Computed values

compound & system & theory & remark & areal number density of film N to electrode Pt contacts [per nm²] & shortest distance from a film nitrogen atom to an electrode platinum atom [Å] & average N–Pt contact length (N in the film, Pt in the electrode) [Å] & areal number density of film Sc to electrode Pt contacts [per nm²] & shortest distance from a film scandium atom to an electrode platinum atom [Å] & average Sc–Pt contact length (Sc in the film, Pt in the electrode) [Å] \\
\hline
a shorted capacitor of wurtzite Al0.67Sc0.33N (0001) between Pt(111) electrodes & 8 cation planes thick, ordered alloy with zigzag chains of the rarer cation, fcc Pt strained to fit the film, abrupt single-domain model, with 1/3 N added for each outermost cation at its top interface, polarized toward the top interface, at the interface that the polarization points away from & r2SCAN+rVV10 & not checked against measurements & 10.9 & 2.09 & 2.12 & 14.5 & 2.66 & 3.32 \\